Calculated properties

Formula; Symmetry; Functional; Result
Br₆CsDyMn; P312; r²SCAN+U+rVV10; "net non-4f magnetic moment 5 μB per formula unit; magnetic polarization J with 4f moments omitted 0.17 T"
Rb2NiCl6; Fm-3m; r²SCAN+U+rVV10; "dNN(Ni–Cl) 2.23 Å; dNN(Rb–Cl) 3.42 Å"
BrFeO; Pmmn; r²SCAN+U+rVV10; "mh* (DOS) 2.5 mₑ; Nv at 300 K 9.9e+19 per cm³; ΔE to next VB (same spin) 0.06 eV"
AuO₆ScSr₂; Fm3̄m; r²SCAN+SOC; electronic band gap at the r2SCAN+SOC level 1.92 eV
GaZn₃Zr₃; Imm2; DFT-r2SCAN; maximum sphere-projected spin moment 0.23 Bohr magnetons
Pt₄Rh₄Sn; I4/mmm; DFT-r2SCAN; V/N 15 Å³/atom
Cl₆PuU; R3̄; r²SCAN+U; "electron eff. mass (ab plane) 9.4 mₑ; electron mass parallel to the c-axis 6.8 mₑ"
GaMgPt₄Sc₂; P4/mmm; DFT-r2SCAN; "unscreened Drude plasma frequency ħω_p 6.07 eV; lowest principal unscreened plasma frequency 2.28 eV; ħω of the lowest plasmon 12.38 eV; negative of the ratio of the real to the imaginary part of the permittivity at 633 nm 0.60; solar absorptance αs (opaque) 33 %; VLT (10 nm film) 36 %"
CoInO₃; Pnma; DFT-r2SCAN; r2SCAN gap without SOC 0.99 eV
As₂IrRhTi₂; Pm; DFT-HSE06; theoretical electronic band gap 1.7 eV
Ta4Cr; I4/m; DFT-r2SCAN; "C_abs/V of a small sphere in water (400–700 nm) 12 μm²/μm³; C_abs/V of a small sphere in water (700–1350 nm) 5.0 μm²/μm³"
Ge₂Se₅Sr₂; P2₁/c; r²SCAN+rVV10; "electron effective mass along a direction 18° from the reciprocal axis c* 0.27 mₑ; electron m* (∥ b) 0.64 mₑ; electron effective mass in a direction tilted 18 degrees from the a axis 1.4 mₑ"